crystal, space group, system, theory, remark, electron band mass [m₀]
MgCdSSe, P3m1, +3.6% uniaxial strain along [11-20], GLLB-SC, -, 0.21
HfZrO₄, Pc, +0.5% (001) biaxial strain, PBEsol, -, 1.99
CdBe₄SSe₄, Imm2, -, PBEsol, doubtful, 0.42
SnSiO₄, C2, pressurized to 2 GPa, r2SCAN, -, 0.57
rock-salt LiCl, Fm-3m, +0.8% (110) biaxial strain, PBEsol, -, 0.46
In2Te5, I4/m, -, PBE, doubtful, 0.32
Pb₃SeO₆, Cmcm, pressurized to 3 GPa, r2SCAN+rVV10, -, 0.49
ScGe₂SbTe₅, P3m1, +3% (0001) biaxial strain, rev-vdW-DF2, doubtful, 0.28
InGa₃S₄, P3m1, -, PBE+D3(BJ), -, 0.18
Nb₂MnCoSb₂, R3m, -, PBE, -, 0.30
Ag₅Ti₂F₁₃, C2/m, +1% (001) biaxial strain, RPBE, doubtful, 2.98
TaNb2AsO10, Pm, on the lattice of TaNb2VO10, r2SCAN, -, 1.16
B2 CsBr, -, -, optB88-vdW, -, 0.30
RbCdGeAs2, P-1, -2.4% uniaxial strain along [100], PBE, -, 0.37
Al2BP3, P3m1, -, LDA, -, 0.33
double perovskite Cs₂AgAsCl₆, Fm-3m, -, WC, -, 0.33